Simulation summary

rev-vdW-DF2 predicts that the surface reaction Ru(acac)(CO)2(ads) → Ru(CO)2(ads) + acac(ads) on Ru(10-11) (acac: acetylacetonate) has a Ru-O distance in the transition state (breaking bond) of 2.78 Å, a magnitude of the transition state's imaginary frequency (rigid slab) of 65 cm-1, a net Bader charge on the adsorbate in the transition state of -1.34 e and a zero-point correction to the forward barrier of -0.02 eV. rev-vdW-DF2 predicts that the reaction Ru(acac)* → Ru* + acac* on Ru/Si-terminated CsCl-type RuSi(110) (acac: acetylacetonate) has a Ru-O distance in the transition state (breaking bond) of 2.51 Å, a magnitude of the transition state's imaginary frequency (rigid slab) of 54 cm-1, a net Bader charge on the adsorbate in the transition state of -1.33 e and a zero-point correction to the forward barrier of -0.05 eV. rev-vdW-DF2 predicts that the reaction RuO3(OH)* → RuO3* + OH* on Al-terminated RuAl(100) has a Ru-O distance in the transition state (breaking bond) of 3.04 Å, a magnitude of the transition state's imaginary frequency (rigid slab) of 114 cm-1, a net Bader charge on the adsorbate in the transition state of -3.37 e and a zero-point correction to the forward barrier of -0.03 eV.